| Formula | Space group | Functional | Inversion energy by r2SCAN (negative if inverted) [eV] |
|---|---|---|---|
| Ta₃LiN₄ | Pmma, #51 | r2SCAN with spin-orbit coupling | -1.23 |
| PdHfGe | Pnma, #62 | r2SCAN with spin-orbit coupling | -1.82 |
| Tl2Sb4S | R-3m | r2SCAN with spin-orbit coupling | -1.12 |
| Bi₂PoTeS | P2₁/m, #11 | r2SCAN with spin-orbit coupling | -0.63 |
| SnZnNa₂ | P6₃/mmc, #194 | r2SCAN with spin-orbit coupling | 0.30 |